* Cu at the Mo(110)/TiN(111) coincidence interface with Ti-terminated TiN, energetically preferred site, 0.98 nm² of interface per solute atom, 14:13 surface cells matched at 0.8°, mismatch strain of 0.2% and -2.7% taken up by TiN: DFT (r2SCAN) (remark: an idealized interface, with no sites tried inside the TiN) d_min(Cu-Ti) at the Cu solute 2.68 Å, d_min(Cu-Mo) at the Cu solute 2.68 Å, d_min(Cu-N) at the Cu solute 3.50 Å, Bader charge on the Cu solute atom -0.63 e, μ_Hirshfeld(Cu solute) 0.00 μB, V_Vor(Cu solute) 16.0 Å3